First-principles data

HSE06 run on ordered PbS₀.₅Se₀.₂₅Te₀.₂₅ (I4̄m2), at a pressure of 1.5 GPa finished: computed band gap = 0.45 eV
LAK run on NiPtBr₆ (R3̄) (remark: not the ground state) finished: computed band gap = 0.83 eV